First-principles data

Task: estimate the ωB97M-V//ωB97X-D3(BJ) result for the gas-phase dissociation InH2(NH2)⁺ → InH2⁺ + NH2 (remark: not checked against measurements).
Answer: energy change on dissociation at 0 K 1.38 eV

Task: estimate the ωB97M-V//ωB97X-D3(BJ) result for the gas-phase dissociation AlH2(nBu)⁻ → AlH(nBu) + H⁻ (remark: not checked against measurements).
Answer: energy change on dissociation at 0 K 3.02 eV